Computed values

Compound	Space group	Case	Functional	Remark	Result
reaction OsO2(g) + e⁻ → OsO⁺(g) + O(g) + 2e⁻	-	-	CCSD(T)//ωB97X-D3(BJ)	not checked against measurements; a large triples correction; a ground state's spin is unsure	0 K thermochemical limit for the reaction 15.34 eV
amorphous SiO2 with 4.1 OH per nm²	-	bis(cyclopentadienyl)dimethylhafnium adsorbed on a full inhibitor layer of butylphosphonic acid (bound by BuPO3H2 + OH* → PC4H10O3* + H2O; 3.4 per nm²), 1.45 nm² cell, gas at 10 Pa	transition-state theory on rev-vdW-DF2//r2SCAN+rVV10	not checked against measurements; one patch of a glass that a learned potential made; the slab has a lower form; with estimated vibrations	log10 of the equilibrium fractional coverage by the intact molecule at 250 °C, ignoring reactions -8.4
reaction ZrF3(NH2)(g) + e⁻ → ZrF2(NH2)⁺(g) + F(g) + 2e⁻	-	-	CCSD(T)//ωB97X-D3(BJ)	not checked against measurements	0 K thermochemical limit for the reaction 13.80 eV
gas-phase reaction SiMe3(NEtMe) → SiHMe3 + MeN=CHMe	-	-	CCSD(T)//PBE0-D3(BJ)	not checked against measurements	single-step enthalpy barrier at 298 K 325.7 kJ mol⁻¹
two-atom system of uncharged Nb and Pd in free space	-	lowest-energy state found, separate α and β spatial orbitals	scalar-relativistic PBE0	unlike r2SCAN's	N↑ − N↓ at 0.45 Å separation 3
interstitial O in amorphous InGaZnO4	-	mean over sites	HSE06 (relaxed in HSE06)	a learned potential made the glass; not checked against measurements, and a related check on crystals missed	(−1/0) CTL below the CBM 0.63 eV; (−2/−1) CTL below the CBM 1.44 eV; (−2/0) CTL above the VBM 1.50 eV; (−1/0) CTL above the VBM 1.91 eV; (−2/−1) CTL above the VBM 1.11 eV
amorphous In-Zn oxide (In:Zn = 1:5)	-	O atom (bonded to 1 In and 3 Zn; 3.32 Å from the defect) at an O vacancy (charge 0; the missing O was bonded to 3 In and 2 Zn; nearest metals In at 1.5 Å, Zn at 2.2 Å, Zn at 2.3 Å, In at 2.6 Å and In at 2.6 Å)	HSE06 on r2SCAN geometries	such values missed their lab check; a learned potential made the glass; the sign means little, as η is near 1	¹⁷O C_Q 1.34 MHz
titanium silicide TiSi2	Cmcm	Ti interstitial (Ti_i)	r2SCAN + transition-state theory with r2SCAN vibrations	this method missed its lab check on diffusion in compounds; its lowest form is Ti on Si's site plus Si interstitial; a lower path may exist; uses lower magnetic states in which it wasn't relaxed	log10(D_defect,a / cm² s⁻¹) at 300 °C -13.1
two-atom system of uncharged F and Zr in free space	-	lowest state found, E(AB) − E(A) − E(B)	scalar-relativistic PBE0	not checked against measurements	interatomic potential energy U(r) at r = 1 Å 45.14 eV; interatomic potential energy U(r) at r = 1.1 Å 25.68 eV; interatomic potential energy U(r) at r = 1.2 Å 13.36 eV; interatomic potential energy U(r) at r = 1.3 Å 5.267 eV; interatomic potential energy U(r) at r = 1.4 Å 0.087 eV; interatomic potential energy U(r) at r = 1.5 Å -3.108 eV
uncovered (110) face of molybdenum	-	Ga atom (bonded to 3 C, and to 3 Mo of the surface) of intact adsorbed GaEt3, adsorbed at a surface density of 0.89 × 10¹⁴ per cm²	RPBE ΔSCF on r2SCAN+rVV10 geometries	its lab check passed, but had no case like this; its calibration, in a metal, may not carry over; at best metastable, as a reacted form is lower	Ga 2p3/2 binding energy (referenced to the Fermi level, calibrated to one measured line) 1115.99 eV
scission of CH3CH2CH2CH3* into CH3CH2CH2CH2* and H* on γ-TiAl(110) terminated by Al	-	-	harmonic transition-state theory on optB88-vdW//rev-vdW-DF2	the same calculation in rev-vdW-DF2 missed its lab check on barriers	log10(k_1/s⁻¹), forward step, T = 200 °C -3.3; log10(k_1/s⁻¹), forward step, T = 300 °C -0.7; log10(k_1/s⁻¹), forward step, T = 400 °C 1.2; log10 of the probability of reaction per surface impingement from the gas at 300 °C -12.7
Ge	Fd-3m	Ar interstitial at the (111) coherent twin boundary, defect charge of 0	HSE06 on r2SCAN geometries (VASP)	not checked against measurements	segregation energy at the lowest-energy site in the fault (negative = bound) -1.421 eV
amorphous oxide of Ga and Zn in the atomic ratio 5:1	-	Ga atom (neighbours O at 1.88, 1.93, 1.93 and 2.14 Å; H at 1.55 Å; nearest metal Ga at 2.88 Å; 1.55 Å from the defect) at an O vacancy holding one H (charge -1; as H on metal; the missing O was bonded to 3 Ga; nearest metals Ga at 1.6 Å, Ga at 1.8 Å, Ga at 2.1 Å, Ga at 3.4 Å and Ga at 3.4 Å)	HSE06 on r2SCAN geometries	such values missed their lab check; a learned potential made the glass; metals trap two of the electrons, and in HSE06 such forms are almost never as stable as charge +1	⁷¹Ga NMR quadrupolar coupling parameter C_Q -13.8 MHz; electric-field-gradient (EFG) asymmetry η 0.72
gallium antimonide GaSb	-	As at the Sb position (AsSb)	DFT-HSE06	-	sole stable charge state 0.00 e
NH* on Si-terminated IrSi(011) (axis setting b < a < c)	-	cell cross-section 1.57 nm^2	optB88-vdW//rev-vdW-DF2	not checked against measurements; the surface itself rearranges; the thin slab's top layer has slid	E_form per adsorbate (mean, 13.3 nm⁻², reference states NH3(g), H2(g)) 0.36 eV
reaction Al(Me-amd)(CH3)2* → Al(CH3)2* + Me-amd* on Ni(111)	-	Me-amd: N,N'-dimethylacetamidinate	r2SCAN+rVV10//rev-vdW-DF2	the same calculation in rev-vdW-DF2 missed its lab check	E_a from the adsorbed reactant 0.36 eV; apparent activation energy relative to the gas-phase reactant -1.74 eV
RuAl	Pm-3m	large monolayer island on the Al-ended (100) surface, unreconstructed, Wulff shape at 0 K from the step along [010] and the step along [011]	DFT-PBEsol	the same calculation in r2SCAN+rVV10 missed its lab check	island width ratio w_max/w_min 1.10; island perimeter fraction of [010]-oriented steps 45 %; island perimeter fraction of [011]-oriented steps 55 %
gas-phase reaction WCl5 + HOSiH2OSiH2OH → W(OSiH2OSiH2OH)Cl4 + HCl	-	second reactant: a molecular model of a pair of neighbouring silanols; surface modeled: silica	ωB97M-V//ωB97X-D3(BJ)	-	Eckart transmission coefficient for the highest-energy transition state at 100 °C 1; Eckart transmission coefficient for the highest-energy transition state at 200 °C 1; Eckart transmission coefficient for the highest-energy transition state at 300 °C 1; Eckart transmission coefficient for the highest-energy transition state at 400 °C 1
HfF4(100) slab with one more HfF4 unit	-	reaction Hf* + F* + Hhfac(g) → Hf(hfac)* + HF(g) at the added Hf atom (originally bonded to 6 F), 1.52 nm^2 surface supercell	r2SCAN+rVV10	not checked against measurements	reaction energy ΔE for taking up the ligand -0.67 eV
one HF molecule on free-standing monolayer h-BN with a ten-atom hole (two fused rings) whose 8 rim atoms each carry one H	-	TS geometry for translocation, relaxed defect not the same on both sides, one termed the upper side	r2SCAN+rVV10	-	height of its centre of mass above the sheet's mid-plane 0.35 Å; in-plane distance from the molecule's centre of mass to the defect centre 0.32 Å; acute angle between the line from the molecule's F to its H and the sheet's normal 87 degrees; charge carried by the molecule according to Bader partitioning -0.04 e; shortest distance from the molecule's H to the sheet's H 1.64 Å; nearest F–H distance (F in the molecule, H in the sheet) 2.10 Å
alpha-quartz GeO2	P3121	interstitial Ta, with the pure elements as reservoirs	r2SCAN with HSE06 band edges	a lower state may be missing; an unsure finite-size correction; the guest may have taken a host atom's site; not checked against measurements	defect formation energy at mid-gap -2.21 eV; lowest-formation-energy charge state at midgap 3 e
the gas-phase dissociation BMe2(NSi2H6) → BMe2 + NSi2H6	-	-	r2SCAN-D4//ωB97X-D3(BJ)	not checked against measurements	bond dissociation energy at 0 K 5.37 eV
MoC	P-6m2	neutral Mo vacancy, removed Mo referred to the pure element	DFT-r2SCAN	not checked against measurements	energy of formation 5.93 eV
Si	-	interstitial C next to C on a lattice site (C_i–C_Si), charge 0, D2d symmetry, local vibrational mode: the 2nd highest of 3, 2-fold degenerate	DFT-r2SCAN	the ground state's spin is unsure	KE(C)/KE(mode) for one of the defect's two C atoms 0.40; E_kin(atom)/E_kin(mode) for the other of the two C atoms in the defect 0.40; largest single-atom fractional contribution to the mode kinetic energy among the 4 Si neighbors 1.90 Å away from the C of the defect 0.05; 2nd largest fractional contribution to the mode kinetic energy among the 4 Si neighbours 1.90 Å away from the C of the defect 0.05; 3rd largest fractional contribution to the mode kinetic energy among the 4 Si neighbors 1.90 Å away from the C of the defect 0.05; 4th largest fractional contribution to the mode kinetic energy among the 4 Si neighbours 1.90 Å away from the C of the defect 0.05
β-Si3N4	P63/m	P on Si's site, net spin 0 μB at charge -1 and 1 μB at charge -2	DFT-HSE06	it has rearranged away from the named sites; one charge is never the lowest (negative U); such energies were too low in their lab check	vertical defect-to-conduction-band transition energy, initial charge -2 2.60 eV; vertical emission energy for radiative hole capture at charge state -2 3.16 eV
Ti occupying Mo sites at a symmetric tilt boundary in C11b MoSi2 (boundary plane (112), tilt axis [1-10])	-	solute coverage 1.22 atoms/nm²	DFT-r2SCAN	not checked against measurements	ΔE_seg, most stable site, referenced to the like site in bulk MoSi2 (negative for binding) -0.97 eV
uncovered (0001) face of ruthenium	-	C atom (bonded to 3 H and N; C-N 1.44 Å; one of 4 alike) of intact adsorbed Sn(NMe2)4, adsorbed at a surface density of 0.99 × 10¹⁴ per cm²	PBEsol ΔSCF on r2SCAN+rVV10 geometries	not checked against measurements; partly dissociated, with a bond stretched by over 18%; at best metastable, as a reacted form is lower	work-function-corrected C 1s binding energy shift (adsorbate-free surface Φ added) from C bonded to 3 H and N in tetrakis(dimethylamido)tin(IV) vapour -1.06 eV
Si2N2O	Cmc21	F on O's site next to a vacancy of Si, charge -3, atom: N with 2 Si at 1.61 Å, 1.9 Å from the defect	DFT-r2SCAN	-	N Bader charge q (ground state) -2.21 e; Δq_Bader(N) relative to the pristine bulk 0.10 e
IrF on I-precovered Ir(111) (2.9 I/nm²)	-	cell cross-section 1.03 nm^2	rev-vdW-DF2	this method missed its lab check on clean surfaces	formation energy, ΔE_form, using solid Ir, HF gas and H2 gas as references 0.75 eV; shift in adsorption energy vs. the clean surface (positive if weaker) 0.05 eV
SiH2CH3(ads) → CH3(ads) + SiH2(ads) on PtSi(011) with Si termination, axes b < a < c	-	-	harmonic transition-state theory on RPBE//rev-vdW-DF2	-	log10(k_1/s⁻¹), forward step, T = 200 °C -2.2; log10(k_1/s⁻¹), forward step, T = 300 °C 0.3; log10(k_1/s⁻¹), forward step, T = 400 °C 2.1; log10 k_b (s⁻¹ per site, unit coverages) at 300 °C -0.6
cluster of 3 Ag atoms on the clean β-Mo2N(001) surface	-	most stable configuration found, no reaction with the surface	DFT-PBEsol	the same calculation in r2SCAN+rVV10 missed its lab check	island binding energy per atom with respect to well-separated adatoms (> 0 if bound) -0.08 eV; excess energy per atom relative to the bulk metal 0.27 eV; per-atom atomisation energy of the adsorbed cluster into gas-phase atoms, leaving the clean slab 2.82 eV
polar o-phase (Pca21) HfO2 (101) film with 8 layers of metal ions and vacuum on both sides	-	polar direction c, 36 Å² surface cell with 2 H⁺ attached to the negative face and 2 OH⁻ to the positive face	one-shot HSE06 on r2SCAN+rVV10 orbitals and geometries	not checked against measurements	bulk energy of the parent phase with respect to monoclinic P21/c bulk 71.9 meV per cation